DFT results

With DFT-r2SCAN, we obtain for alpha-lead(II) fluoride (Pnma, #62) an electron effective mass along the c axis of 0.88 m_0, an electron effective mass along b of 0.89 m_0 and an effective electron mass in the a direction of 0.89 m_0.

With DFT-r2SCAN, we obtain for Ag3InF8 (P1) an effective mass of electrons at an angle of 11° to [10−1] of 0.43 m_0, an effective mass of electrons at an angle of 23° to [101] of 0.81 m_0 and a conduction-band effective mass along the ac-plane normal of 11 m_0.

Calculations on K4YAc3O8 (R-3m) with DFT-r2SCAN yield an ab-plane effective electron mass of 0.43 m_0 and an electron effective mass along the c axis of 0.48 m_0.

Calculations on KNi2Se3 (R-3m) with DFT-r2SCAN yield an ab-plane effective electron mass of 0.30 m_0 and an electron effective mass along the c axis of 0.76 m_0.

Calculations on Cs2NaBrF6 (I4/mmm, #139) with DFT-r2SCAN yield an ab-plane effective electron mass of 2.5 m_0 and an electron effective mass along the c axis of 24 m_0.

Calculations on NaDySe2 (R-3m, #166) with r2SCAN+rVV10 yield an ab-plane effective electron mass of 0.43 m_0 and an electron effective mass along the c axis of 0.66 m_0.

Calculations on Eu2SeI2 (R-3m, #166) with r2SCAN+rVV10 yield an ab-plane effective electron mass of 0.38 m_0 and an electron effective mass along the c axis of 27 m_0.

Calculations on NaLiMnO3 (C2/m, #12) with r2SCAN+U yield an effective mass of electrons at an angle of 10° to [10−1] of 1.4 m_0, an electron effective mass along b of 4.4 m_0 and an effective mass of electrons at an angle of 13° to [101] of 6.6 m_0.

Calculations on copper germanate (P-1, #2) with DFT-r2SCAN yield an effective electron mass along a direction 11° from [010] of 2.9 m_0 and an effective mass of conduction electrons along a direction inclined 17° to the reciprocal lattice vector a* of 4.2 m_0.

With r2SCAN+rVV10, we obtain for C16H12N2OS (P-1, #2) an effective mass of electrons at an angle of 21° to [10−1] of 6.5 m_0, an effective electron mass along a direction 12° from [010] of 17 m_0 and an effective mass of electrons at an angle of 20° to [101] of 26 m_0.

With r2SCAN+rVV10, we obtain for Ba8Sb4OF2 (I4/mmm) an ab-plane effective electron mass of 0.40 m_0.

Calculations on C5H8S2 (P21/c, #14) with r2SCAN+rVV10 yield an effective mass of electrons at an angle of 11° to [10−1] of 2.4 m_0, an electron effective mass along b of 2.7 m_0 and an effective mass of electrons at an angle of 10° to [101] of 6.5 m_0.

Calculations on CuMn5Cl12 (C2/m, #12) with r2SCAN+U+rVV10 yield an electron effective mass along b of 4.1 m_0.

Calculations on VN3S2Br2 (P-1, #2) with r2SCAN+rVV10 yield an effective mass of electrons at an angle of 10° to [101] of 4.6 m_0, an effective mass of electrons at an angle of 15° to [1−10] of 14 m_0 and an effective mass of electrons at an angle of 9° to [11−1] of 22 m_0.

With r2SCAN+rVV10, we obtain for MgCd2I6 (C2/m) an electron effective mass along b of 0.50 m_0, a me* at 3° from the ab-plane normal of 0.58 m_0 and an electron mass 3° off the a-axis of 0.84 m_0.

Calculations on Cs4As3 (Cmcm, #63) with r2SCAN+rVV10 yield an effective electron mass in the a direction of 2.6 m_0, an electron effective mass along the c axis of 2.9 m_0 and an electron effective mass along b of 25 m_0.

Calculations on Rb2CeScSe4 (P2/m, #10) with r2SCAN+rVV10 yield an electron effective mass along b of 0.63 m_0, an effective mass of conduction electrons along a direction inclined 5° to the reciprocal lattice vector a* of 0.85 m_0 and a me* (5° from [001]) of 1.2 m_0.

Calculations on Mg2Ti3O8 (C2/m) with DFT-r2SCAN yield a me* (6° from [001]) of 1.2 m_0, an electron effective mass along b of 1.5 m_0 and an effective mass of conduction electrons along a direction inclined 6° to the reciprocal lattice vector a* of 6.0 m_0.

With r2SCAN+rVV10, we obtain for C11H10N2O4 (P-1, #2) an electron mass 18° off the a-axis of 2.3 m_0, an effective mass of electrons at an angle of 8° to [11−1] of 5.1 m_0 and an effective mass of electrons at an angle of 13° to [1−1−1] of 46 m_0.

Calculations on Cs4Be3O5 (C2/c, #15) with DFT-r2SCAN yield an electron effective mass along b of 0.39 m_0, an effective mass of conduction electrons along a direction inclined 9° to the reciprocal lattice vector a* of 0.44 m_0 and a me* (9° from [001]) of 0.54 m_0.

Calculations on Rb5AuPoO2 (P4/mmm, #123) with r2SCAN+rVV10 yield an ab-plane effective electron mass of 0.91 m_0 and an electron effective mass along the c axis of 1.2 m_0.

Calculations on C18H20Br2N4O6 (P-1, #2) with r2SCAN+rVV10 yield a me* (8° from [001]) of 3.2 m_0, an electron mass 9° off the a-axis of 8.6 m_0 and an effective electron mass at 5° to the b* axis of 31 m_0.

With DFT-r2SCAN, we obtain for LiAc2RuO6 (C2/m, #12) an effective mass of conduction electrons along a direction inclined 9° to the reciprocal lattice vector a* of 1.3 m_0, a me* (9° from [001]) of 2.2 m_0 and an electron effective mass along b of 2.3 m_0.

Calculations on Cs2TlMgCl5 (Immm, #71) with r2SCAN+rVV10 yield an effective electron mass in the a direction of 0.89 m_0, an electron effective mass along b of 1.4 m_0 and an electron effective mass along the c axis of 1.6 m_0.

With DFT-r2SCAN, we obtain for YAg3S3 (R-3, #148) an ab-plane effective electron mass of 0.65 m_0 and an electron effective mass along the c axis of 0.22 m_0.

With r2SCAN+rVV10, we obtain for CsGeTaS5 (P-1, #2) an electron mass 4° off the a-axis of 0.22 m_0 and an effective electron mass at 18° to the b* axis of 1.3 m_0.

Calculations on CoRhIO6 (P-31c, #163) with DFT-r2SCAN yield an ab-plane effective electron mass of 0.87 m_0 and an electron effective mass along the c axis of 0.64 m_0.

Calculations on Ba(O2)3 (C2/c, #15) with DFT-r2SCAN yield an electron effective mass along b of 2.2 m_0 and an effective electron mass in the a direction of 6.1 m_0.

With r2SCAN+rVV10, we obtain for NaCaYCl6 (P-31c, #163) an ab-plane effective electron mass of 1.4 m_0 and an electron effective mass along the c axis of 4.2 m_0.

Calculations on RbRuCl6 (R-3m, #166) with r2SCAN+rVV10 yield an ab-plane effective electron mass of 21 m_0 and an electron effective mass along the c axis of 27 m_0.

Calculations on Bi2Cu5B4O14 (P-1, #2) with DFT-r2SCAN yield an effective mass of conduction electrons along a direction inclined 13° to the reciprocal lattice vector a* of 11 m_0, a me* at 29° from the ab-plane normal of 14 m_0 and an effective electron mass along a direction 32° from [010] of 34 m_0.

With r2SCAN+rVV10, we obtain for C15H18FeLiN (P-1) an electron mass 5° off the a-axis of 4.6 m_0, an effective mass of electrons at an angle of 17° to [111] of 30 m_0 and an effective mass of electrons at an angle of 9° to [01−1] of 36 m_0.